Calculated properties

According to mBJ, nitrogen-site carbon (site 3 of 4) in orthorhombic YInN2 (space group Cmmm, no. 65) (6.25% C-doped) has a calculated highest occupied to lowest unoccupied eigenvalue gap of 0.807 eV.
According to PET-MAD-S 1.6 (machine-learned potential), orthorhombic CuAl4(001) surface (space group Immm, no. 71) (14.0 Å thick) has a surface energy σ of 1.2 J m⁻².